First-principles data

Compound, Space group, Method, Result
ZnIn2, I4/mcm, r2SCAN, perceptual lightness L* 96; redness (a*) 0.00; b* (CIELAB color) 0.00; C*_ab 0.00
FeGe(BO3)2, P-1, r2SCAN+U, V_zz(Fe) 19.5 ×10²¹ V/m²; iron electric field gradient (EFG) asymmetry parameter 0.02; V_zz(Ge) -0.87 ×10²¹ V/m²; germanium electric field gradient (EFG) asymmetry parameter 0.58; magnitude of e²qQ/h at the Ge site 4.10 MHz; highest Ge NQR frequency 0.665 MHz
BaSr2Fe2O6, I4/mmm, r2SCAN+U, largest spin magnetic moment in an atom-centered sphere 3.70 Bohr magnetons
ZrPdZn2, F-43m, r2SCAN, average volume per atom 16.1 A^3/atom
Sc3Hf2Zr3, Immm, r2SCAN, 450 nm reflectance 47 %; 550 nm reflectance 52 %; 633 nm reflectance 60 %; 650 nm reflectance 61 %
Hg(NH2)Cl, Pmma, r2SCAN+rVV10 shifted to the HSE06 gap, refractive index for 589 nm light polarised parallel to the a-axis 2.01; refractive index n along [010] at λ = 589 nm 1.91; n_c(589 nm) 1.90
Gd3InN, Pm-3m, r2SCAN, perceptual lightness L* 78; redness (a*) -6; b* (CIELAB color) 6; C*_ab 8
Pt5Zn2Ge, Pbam, r2SCAN, total DOS at the Fermi energy calculated with SOC 0.17 per eV per atom
VWNi6, Pmm2, r2SCAN, bulk modulus 253 GPa
Sc3Ru2Ir, P4/mmm, r2SCAN, perceptual lightness L* 69; redness (a*) -2; b* (CIELAB color) 2; C*_ab 3
MgGa4Al, C2/m, r2SCAN, product of resistivity and electron mean free path along the least favourable axis 9.52 ×10⁻¹⁶ Ω m²
La2Ag2In3, C2/m, r2SCAN, nearest-neighbour bond length d(Ag–In) 2.87 Å; nearest-neighbour In–In distance 2.89 Å; nearest-neighbour bond length d(La–Ag) 3.30 Å